Computed values

We ran HSE06-D3(BJ)//r2SCAN+rVV10 on the reaction O-Co(C5H5)* + H2O + H2O → O-Co(OH)* + CpH + H2O (co-reactant's ligand exchange; following O-H* + CoCp2 → O-Co(C5H5)* + CpH; the grafted Co is bonded to one O and one OH of the surface) on alpha-cristobalite SiO₂ (101) surface, single silanol coverage 4.9 /nm² (slab model with a 1.63 nm² lateral cell) (remark: r2SCAN+rVV10 missed its lab check on barriers; a spin crossing wasn't calculated; the reference surface isn't in its lowest form; the reference surface relaxed to a lower form) and found that its activation barrier (from the adsorbed state) is 1.98 eV, its transition-state energy (relative to the separated reactants) is 0.45 eV, its reverse barrier (from the adsorbed products) is 0.66 eV and its overall barrier (largest rise from any state to a later one, desorption included) is 2.06 eV. When the reaction Si-H* + SiH(NMe2)3 → Si-SiH(NMe2)2* + HNMe2 (ligand exchange on a hydrogen-ended surface) on Si(100)-(2×1)-H with singly H-terminated dimer atoms (slab model with a 1.18 nm² lateral cell) is calculated with RPBE//r2SCAN+rVV10 (remark: not checked against measurements), the activation barrier (from the adsorbed state) is 1.41 eV, the transition-state energy (relative to the separated reactants) is 1.79 eV, the reverse barrier (from the adsorbed products) is 0.91 eV and the overall barrier (largest rise from any state to a later one, desorption included) is 1.79 eV.